First-principles data

NiNaIO6 (space group #149) | r²SCAN | density: 4.62 g/cc | ΔE vs. competing phases: -7 meV/atom | atomisation energy per atom: 3.51 eV per atom
PdMnRb2F6 (space group #123) | r2SCAN+U | density: 4.77 g/cc | ΔE vs. competing phases: 42 meV/atom
GaPdV (space group #216) | HSE | calculated bandgap: 0.8 eV
TlTe (space group #140) | HSE | calculated bandgap: 0.0 eV
LaSrC3 (space group #199) | r²SCAN | magnetic moment: 0.2 μB per atom
Ce3Np2O10 (space group R-3m) | r²SCAN | bulk modulus B_0: 200 GPa
PbSrP2Se6 (space group #4) | r2SCAN+rVV10 | density: 5.23 g/cc | atomisation energy per atom: 3.61 eV per atom
NaZnBi (space group P4/nmm) | HSE | calculated bandgap: 0.0 eV
Ni4Y3B4C3 (space group #139) | GGA-PBE | magnetic moment: 0.0 μB per atom
Mg2SrAs2 (space group #139) | HSE | calculated direct gap E_g^dir: 1.74 eV
Al3GaNb2Zr3 (space group #193) | r²SCAN | net transport spin polarization along the majority-spin direction: 0.0 %
VCr4CuS8 (space group #156) | r²SCAN | V/N: 17 Å3/atom
BiGaO3 (space group R3c) | r2SCAN+rVV10 | V/N: 12 Å3/atom
NiRb2P2 (space group #63) | r²SCAN | density: 3.60 g/cc | ΔE vs. competing phases: -53 meV/atom | atomisation energy per atom: 3.15 eV per atom
La2InSn2 (space group Immm) | r²SCAN | heat of formation: -0.7 eV per atom
CrBa3S5 (space group #193) | r2SCAN+rVV10 | V/N: 24 Å3/atom
Cr2MnO4 (space group #227) | r²SCAN | density: 4.97 g/cc | atomisation energy per atom: 5.43 eV per atom; vs experiment: density = 4.97 g/cm³ (cubic, 293 K)
NaSbSe2 (space group #15) | r2SCAN+rVV10 | calculated bandgap: 0.8 eV; vs experiment: NaSbSe2 (Fm-3m): band gap = 1.3 eV (298 K, approximate)
Lu2ZnZrO6 (space group P-4m2) | HSE | calculated bandgap: 3.9 eV
Rb2MnFeS4 (space group C2) | r²SCAN (remark: the magnetic order is undecided) | magnetic moment: 0.0 μB per atom
LuOCl (space group #12) | HSE | calculated bandgap: 6.1 eV
FeCoS4 (space group #14), double counting: fixed, kelvin: 600 | PBEsol+DMFT at 600 K with a fixed double counting, paramagnetic | E_g (DMFT, paramagnetic): 0.0 eV | DMFT mass enhancement: 2.5 | γ_DMFT per f.u.: 30.4 mJ/(mol K²) | largest long-lived local moment along one axis in paramagnetic DMFT: 0.9 μ_B | maximum root-mean-square z component of the instantaneous local moment in DMFT: 1.53 μ_B
VCaLiO4 (space group #63) | r²SCAN | magnetic moment: 0.0 μB per atom
LaAgSi (space group P-6m2) | r²SCAN | calculated bandgap: 0.0 eV